First-principles data

At the r2SCAN level, MgGa2SnN4 (I-42m) (remark: signs depend on the cell's orientation) shows a second-order non-linear optical coefficient d14 of 5.29 pm/V.

According to r2SCAN, Sm3AgSiS7 (P63) (remark: signs depend on the cell's orientation) has a second-order non-linear optical coefficient d33 of -5.75 pm/V and a second-order non-linear optical coefficient d31 of -1.50 pm/V.

At the r2SCAN level, SrGeOSe2 (P212121) (remark: signs depend on the cell's orientation) shows a second-order non-linear optical coefficient d14 of -1.40 pm/V.

According to r2SCAN, La3CuSnSe7 (P63) (remark: signs depend on the cell's orientation) has a second-order non-linear optical coefficient d31 of 17.7 pm/V and a second-order non-linear optical coefficient d33 of -13.2 pm/V.

At the r2SCAN level, Pb3GeO5 (P21) (remark: signs depend on the cell's orientation) shows a second-order non-linear optical coefficient d22 of -2.70 pm/V, a second-order non-linear optical coefficient d14 of 1.07 pm/V, a second-order non-linear optical coefficient d23 of 0.48 pm/V and a second-order non-linear optical coefficient d16 of 0.11 pm/V.

According to r2SCAN, LiBF4 (P3121) (remark: signs depend on the cell's orientation) has a second-order non-linear optical coefficient d11 of 0.07 pm/V.

According to r2SCAN, AgGaSiSe4 (I-4) (remark: signs depend on the cell's orientation) has a second-order non-linear optical coefficient d14 of 33.1 pm/V and a second-order non-linear optical coefficient d31 of -11.6 pm/V.

At the r2SCAN level, LaBiO2S (P3m1) (remark: signs depend on the cell's orientation) shows a second-order non-linear optical coefficient d31 of 17.5 pm/V, a second-order non-linear optical coefficient d22 of 14.4 pm/V and a second-order non-linear optical coefficient d33 of 2.00 pm/V.